Calculated properties

Q: What does r2SCAN+rVV10 give for the reaction MoO2Cl* + H2 → (MoO2Cl·H2)* (with its H-H bond parted) on amorphous MoO3 with 4.1 OH per nm² (a model of molybdenum's native oxide), carrying the product of O-H* + MoO2Cl2 → O-MoO2Cl* + HCl (1.46 nm² of surface per supercell) (remark: not checked against measurements; one patch of a glass that a learned potential made; the path was followed in a higher electronic state; the precursor's own reaction is doubtful)?
A: The reaction energy to the adsorbed products, relative to the separated reactants is -0.98 eV.

Q: What does PBE0-D3(BJ)//ωB97X-D3(BJ) give for the gas-phase dissociative ionization e⁻ + SiMe2(CF3) → SiMe(CF3)⁺ + CH3 + 2 e⁻ (remark: not checked against measurements)?
A: The thermochemical threshold at 0 K is 11.52 eV.

Task: estimate the HSE06 hybrid DFT result for O_i near the a-SiO<sub>2</sub>/a-InGaZnO<sub>4</sub> interface (in a-InGaZnO<sub>4</sub>, 6.2 Å from interface 2, bonded to 1 In, 1 O and 1 Zn for q = +2, to 2 Ga, 1 In and 1 Zn for q = -2) (remark: one site in one model; a metastable level; the glass itself may hold the carrier; the defect moves or rebonds away from this site; this method missed its lab check).
Answer: (0/-1) charge transition level above the a-InGaZnO<sub>4</sub> VBM 2.44 eV, depth of the (0/-1) defect level below the conduction band edge of amorphous InGaZnO<sub>4</sub> 0.19 eV, (0/-1) charge transition level above the a-SiO<sub>2</sub> VBM 3.62 eV and depth of the (0/-1) defect level below the conduction band edge of amorphous SiO<sub>2</sub> 3.85 eV

Q: What does r2SCAN on HSE06 geometries give for interstitial C in wurtzite AlN (space group P63mc) (charge +1, spin 1/2, about Cs symmetry)?
A: The total spin population on the Al atoms is 0.16 electrons, the total spin population on the C atoms is 0.27 electrons and the total spin population on the N atoms is 0.57 electrons.

Task: estimate the r2SCAN with HSE06 band edges result for a Mo atom occupying a Ga lattice site in CuAu-ordered Ga<sub>0.5</sub>Al<sub>0.5</sub>As (atomically ordered alloy).
Answer: most positive stable charge 1 e and minimum stable charge q<sub>min</sub> -1 e

Task: estimate the r2SCAN ΔSCF on r2SCAN+rVV10 geometries result for an N atom (in C6H17N2OZr; bonded to 2 C and Zr, and to Zr of the surface) of the adsorbed product of the step O-Zr(NEtMe)3* + H2O → O-Zr(NEtMe)2(OH)* + HNEtMe (earlier: Zr(NEtMe)4 binds at O-H and loses NEtMe as HNEtMe) on hydroxylated monoclinic ZrO<sub>2</sub>(-111) surface (4.5 bridging OH/nm²) (surface coverage 0.75 nm⁻²) (remark: not checked against measurements; the product may have lower forms).
Answer: N 1s binding energy minus that of N bonded to 2 C and Zr in gas-phase Zr(NEtMe)4 0.05 eV, initial-state part of the N 1s shift (relative to N bonded to 2 C and Zr in gaseous Zr(NEtMe)4) 0.99 eV and final-state (screening) part of the N 1s shift (relative to N bonded to 2 C and Zr in gaseous Zr(NEtMe)4) -0.94 eV

Q: What does ωB97M-V/SMD//B3LYP-D4 with 12 explicit outer waters plus a DLPNO-CCSD(T) correction found without them give for the substitution of NH<sub>2</sub>OH for H<sub>2</sub>O in aqueous [Pd(NH<sub>2</sub>OH)(H<sub>2</sub>O)<sub>3</sub>]²⁺ to form [Pd(NH<sub>2</sub>OH)<sub>2</sub>(H<sub>2</sub>O)<sub>2</sub>]²⁺ (ligand, in any protonation state: hydroxylamine) (remark: the same calculation in ωB97M-V/SMD missed its lab check; the method's mean absolute error on like measurements is 2.3 log units; a structure keeps a stray imaginary mode)?
A: The base-10 logarithm of the binding constant K at 25 °C is 10.7.

Task: estimate the r2SCAN meta-GGA result for a Zn atom (bonded to 4 O; 2.51 Å from the defect) at interstitial H (charge -1; as a hydroxyl; nearest metals Zn at 2.5 Å, Zn at 2.6 Å, In at 2.7 Å, In at 2.9 Å and Zn at 2.9 Å) in non-crystalline In–Ga–Zn oxide with [In]:[Ga]:[Zn] = 2:1:3 (remark: such values missed their lab check; a learned potential made the glass; it may ionize in a larger cell; metals trap two of the electrons, and in HSE06 such forms are almost never as stable as charge +1).
Answer: ⁶⁷Zn NMR quadrupolar coupling parameter C_Q 38.2 MHz and quadrupolar asymmetry parameter η<sub>Q</sub> 0.69

Q: What does DFT (PBEsol) give for the α-PbO<sub>2</sub>-type polymorph of TiO<sub>2</sub> with 4 substitutional F (O site) and 1 Ti vacancy per 16 TiO<sub>2</sub> units (lowest-energy config. found, stress σ = 0) (remark: the same calculation in r2SCAN+rVV10 missed its lab check; these methods wrongly put other TiO2 phases below rutile; the α-PbO2-type cell's phonons weren't tested)?
A: The total energy with respect to the rutile phase is -15.9 meV per formula unit.

Q: What does PBEsol ΔSCF on r2SCAN geometries give for a defect pair of a N atom occupying an O lattice site and the H interstitial in alpha-quartz silicon dioxide (charge 0, atom: O with 2 Si at 1.62 Å, 2.3 Å from the defect) (remark: such values missed their lab check)?
A: The O 1s core-electron binding energy shift (ΔCEBE) relative to the pristine lattice is 0.16 eV.

Q: What does HSE06 on r2SCAN geometries give for an O atom (bonded to 2 Ga and 1 Zn; 2.75 Å from the defect) at interstitial H (charge -1; as H on metal; nearest metals Zn at 1.6 Å, In at 1.8 Å, Ga at 2.5 Å, Zn at 3.0 Å and In at 3.2 Å) in amorphous InGaZnO4 (cooled at 270 K/ps) (remark: such values missed their lab check; a learned potential made the glass; usually not the lowest form at this charge)?
A: The ¹⁷O quadrupolar coupling constant C_Q is 5.13 MHz.

Task: estimate the r2SCAN meta-GGA result for an O atom (bonded to 4 Zn at 1.93 to 2.00 Å) in non-crystalline In–Ga–Zn oxide with [In]:[Ga]:[Zn] = 1:3:2 (defect-free quenched configuration #7) (remark: such values missed their lab check; a learned potential made the glass).
Answer: ¹⁷O quadrupolar coupling constant C_Q -1.82 MHz and quadrupolar asymmetry parameter η<sub>Q</sub> 0.08

Q: What does RPBE//rev-vdW-DF2 give for cyclo[C(CH2CH3)(Si)CHCHCHCH] adsorbed on Ni/Si-terminated NiSi(010) (axes b < a < c) (remark: the same calculation in rev-vdW-DF2 missed its lab check)?
A: The E<sub>f</sub> [CH<sub>4</sub>(g)/SiH<sub>4</sub>(g)/H<sub>2</sub>(g) reference] is 7.69 eV.

Task: estimate the LAK on r2SCAN geometries result for GaAs (F-43m) with Cd on 3.7% of the Ga sites (8.1×10²⁰ cm⁻³) (periodic array of neutral dopants, at the undoped r2SCAN lattice, no spin-orbit coupling) (remark: not checked against measurements).
Answer: computed undoped host band gap 1.412 eV

Task: estimate the r2SCAN+rVV10 result for a surface F atom (bonded to 2 Ga; 0.5 Å below the surface's top heavy atom; one of 6 alike) of F-covered GaN(0001) (3 F per 4 topmost Ga) (remark: the slab has an unscreened polarization field).
Answer: smallest bond length d(F–Ga) 1.95 angstrom and largest bonded F–Ga distance 2.18 angstrom

Task: estimate the scalar-relativistic r2SCAN result for a neutral As atom interacting with a neutral Zr atom in vacuum (lowest state found, impact parameter b = 0, vs. E<sub>cm</sub>) (remark: not checked against measurements).
Answer: closest-approach distance at 300 eV 0.853 angstrom, closest-approach distance at 1000 eV 0.619 angstrom and closest-approach distance at 3000 eV 0.4398 angstrom

Task: estimate the DFT (PBEsol) result for Ruddlesden-Popper Sr2TiO4 with 2 Ba for Sr in 4 formula units (lowest arrangement found, stress-free, space group Pmma, the ideal Ruddlesden-Popper cell's axes a ≤ b, single domain at 0 K and fixed strain) (remark: the same calculation in r2SCAN+rVV10 missed its lab check).
Answer: lowest eigenvalue of ε(0) 21.4, middle eigenvalue of the static dielectric tensor 135 and static dielectric constant ε<sub>s</sub> (largest principal component) 149

Task: estimate the r2SCAN meta-GGA result for an O atom (bonded to 1 In and 2 Zn; 3.18 Å from the defect) at an O vacancy (charge +2; the missing O was bonded to 1 In and 3 Zn; nearest metals Zn at 1.9 Å, In at 2.1 Å, Zn at 2.2 Å, Zn at 3.1 Å and Zn at 3.2 Å) in amorphous In-Zn oxide (In:Zn = 1:1) (remark: not checked against measurements; a learned potential made the glass; without the cell's charged background, about 0.2 eV higher per unit of positive charge; with the core hole its sign may differ).
Answer: initial-state contribution to the O 1s binding energy shift from the average over O atoms in the defect-free film 0.08 eV and initial-state O 1s core-level shift (CLS) from the same atom's binding energy in the pristine structure 0.26 eV

Q: What does HSE06 on r2SCAN geometries give for an In atom (neighbours O at 2.05, 2.09 and 2.14 Å; nearest metal Zn at 3.14 Å; 1.86 Å from the defect) with the most spin in its sphere at an O vacancy holding one H (charge 0; as H on metal; the missing O was bonded to 1 In and 2 Ga; nearest metals In at 1.9 Å, Zn at 2.0 Å, In at 2.4 Å, In at 2.5 Å and Ga at 3.4 Å) in non-crystalline In–Ga–Zn oxide with [In]:[Ga]:[Zn] = 4:1:1 (remark: a learned potential made the glass; the structure isn't a minimum in HSE06; this form is never the stable one in HSE06)?
A: The atomic s spin population ρ<sub>s</sub> in the PAW sphere is 0.133 electrons, the on-site p spin magnetisation within the PAW radius is 0.094 electrons and the net spin of d character in the atom's projector augmented-wave sphere is 0.001 electrons.

Task: estimate the r2SCAN+rVV10 result for the reaction AlCl2* + F* → AlFCl2(g) at the added Al atom (originally bonded to 5 F) on α-AlF<sub>3</sub>(01-12) plus one AlF<sub>3</sub> unit (periodic surface cell, 1.92 nm² in area) (remark: not checked against measurements; a state may be metastable).
Answer: etch product desorption energy 3.17 eV

Q: What does TASK on r2SCAN+rVV10 geometries give for a shorted capacitor of polar (Pca21) Hf0.5Zr0.5O2 (001) between Ti-ended TiN(111) electrodes (8 cation planes thick, ordered alloy, at -2% biaxial strain, rock-salt TiN strained to fit the film, abrupt single-domain model, polarization counted from cubic fluorite) (remark: not checked against measurements)?
A: The out-of-plane electric field in the film (negative when opposite to the polarization) is -3.1 MV/cm.

Task: estimate the RPBE//rev-vdW-DF2 result for the reaction Sc(MeCp)* → Sc* + (MeCp)* on Al/Sc-terminated Al3Sc(111) (remark: this method puts whole depositions too far uphill).
Answer: Δ<sub>r</sub>E for separately adsorbed species 1.69 eV

Task: estimate the ωB97M-V//ωB97X-D3(BJ) result for the gas-phase dissociative ionization e⁻ + GaMe2F → GaMe2 + F⁺ + 2 e⁻ (remark: not checked against measurements).
Answer: thermochemical threshold at 0 K 23.24 eV

Task: estimate the r2SCAN+rVV10 result for the reaction Si-N + H2O → Si-OH + H-N of one molecule with one Si-N bond in hydrogenated amorphous silicon carbonitride (SiCN:H) with 21% H (modelled as Si46N32C26H28) (at one 1.84 Å bond picked for a low transition state, with the attacked Si bonded to 1 N and 3 C, and the leaving N to 3 Si at angles of 84° and 132° to the bond, with the molecule beside it, before it reacts) (remark: the glass is a bond-switching model).
Answer: Bader charge on the attacked Si atom 2.76 e, Bader charge on the leaving N atom -2.21 e, atoms-in-molecules (AIM) net charge of the molecule's oxygen -1.27 e and partial charge (Bader) on the transferred H 0.63 e

Task: estimate the scalar-relativistic Hartree-Fock result for a neutral K atom interacting with a neutral Sr atom in vacuum (lowest electronic state found, relative to the separated-atom limit) (remark: not checked against measurements).
Answer: pair interaction energy at an interatomic distance of 0.25 Å 7893.3 eV, pair interaction energy at an interatomic distance of 0.3 Å 5177.5 eV, pair interaction energy at an interatomic distance of 0.35 Å 3608.5 eV, pair interaction energy at an interatomic distance of 0.4 Å 2573.8 eV, pair interaction energy at an interatomic distance of 0.45 Å 1824.7 eV and pair interaction energy at an interatomic distance of 0.5 Å 1332.4 eV

Q: What does ωB97M-V//ωB97X-D3(BJ) give for dissociative electron attachment to gas-phase GeI yielding I⁻ and Ge (remark: not checked against measurements; an atom's spin-orbit lowering may be too small)?
A: The thermochemical threshold at 0 K is -0.15 eV.

Q: What does RPBE//rev-vdW-DF2 give for the reaction Ti(CH3CH(CH2)CH3)CpCl2* → Ti(CH3C(CH2)CH3)CpCl2* + H* on Al-terminated γ-TiAl(110) (remark: may include the slab's own magnetism; the barrier may be too low, as DFT didn't follow the whole path; the barrier may be far too high, as the path may not begin at the reactant's lowest pose)?
A: The reaction barrier measured from the adsorbed reactant is 0.81 eV.

Q: What does RPBE ΔSCF on r2SCAN+rVV10 geometries give for a C atom (bonded to 3 H and O; one of 3 alike) of gaseous trimethoxyborane (B(OMe)3) (gas phase, single molecule)?
A: The carbon 1s ionisation energy referred to the vacuum level and calibrated against one measured line is 292.10 eV and the ΔE<sub>B</sub>(C 1s) relative to C bound to 4 H in CH<sub>4</sub>(g) is 1.26 eV.

Task: estimate the RPBE + harmonic transition-state theory on rescaled rev-vdW-DF2 geometries and vibrations result for hydrogen ingress at the (100) face of iridium (without tunnelling corrections, from the most favourable site in the first 2.15 Å below the surface to the most favourable one 2.15–4.3 Å deep, 1.7 H atoms/nm²) (remark: the real surface reconstructs, unlike this one).
Answer: decadic logarithm of the 200 °C rate coefficient in s⁻¹ 9.1, decadic logarithm of the 300 °C rate coefficient in s⁻¹ 9.7 and decadic logarithm of the 400 °C rate coefficient in s⁻¹ 10.2

Q: What does harmonic transition-state theory on r2SCAN+rVV10//rev-vdW-DF2 give for the reaction Co(CH3N(CH3)CH2CHN(CH3)CH3)* → Co* + CH3N(CH3)CH2CHN(CH3)CH3* on Al/Co-terminated CoAl(110) (remark: the same calculation in rev-vdW-DF2 missed its lab check on barriers; the energy of spin polarization is rev-vdW-DF2's; may be too high, as its change with spin is borrowed; the slab's lower magnetic state isn't used)?
A: The log10(k<sub>1</sub>/s⁻¹), forward step, T = 200 °C is -2.8, the log10(k<sub>1</sub>/s⁻¹), forward step, T = 300 °C is -0.2 and the log10(k<sub>1</sub>/s⁻¹), forward step, T = 400 °C is 1.5.

Q: What does ωB97M-V//r2SCAN+rVV10 give for AlCl3 on hydroxyl-covered α-Al2O3 (0001) with μ1-OH and bridging OH densities of 5.1 and 5.1 nm⁻², respectively (molecularly adsorbed at 0.73 per nm²) (remark: not checked against measurements; counts from the monomer, though the vapour can be largely dimers; a bond of the surface opens)?
A: The binding energy to the surface (negative if bound) is -2.63 eV.

Q: What does DD-RSH-CAM give for a F atom occupying an As lattice site in cubic indium(III) arsenide (space group F-43m) (remark: this charge state isn't settled)?
A: The nearest-neighbour F–In distance, charge state +2 is 2.21 angstrom, the displacement of F from the lattice site in charge state +2 is 0.81 angstrom, the nearest-neighbour F–In distance, charge state 0 is 2.19 angstrom and the displacement of F from the lattice site in charge state 0 is 1.16 angstrom.